| Formula | Space group | Case | Functional | Remark | Result |
|---|---|---|---|---|---|
| hexagonal MoP | - | applied [112̄0]–[0001] shear of +2.4% | PET-OMAD-S (machine-learned potential) | - | energy relative to the unstrained cell 4.023 meV/atom; shear stress 3.855 GPa |
| Ti5C2N3 | P-6m2 | - | GGA-PBEsol | doubtful | resistivity at 300 K 109.0 μΩ cm |
| Sc-Li-Cd-Ga compound Sc₆Li₂CdGa₃ | Immm, #71 | - | PET-OMAD-S (machine-learned potential) | - | volume 18.9 Å³/atom |
| Zn₃CaSeTe₃ | R3m, #160 | (0001) biaxial strain, ε = +1.6% | GGA-PBEsol | - | calculated smallest direct gap 1.239 eV |
| In₅P₃As₂ | I4̄m2, #119 | - | GGA-PBEsol | - | volume 26.5 Å³/atom |
| ScGaO₃ (scandium gallium oxide) | R32, #155 | - | GGA-PBEsol | - | electron effective mass 0.44 m_e |
| Ba₂ZrTiN₄ (barium zirconium titanium nitride) | P4mm, #99 | (001) biaxial strain, ε = -1.2% | DD-RSH-CAM | - | calculated smallest direct gap 2.414 eV |
| chalcopyrite ZnSiAs₂ | I4̄2d, #122 | under 1 GPa | r2SCAN meta-GGA | - | change in volume -1.250 % |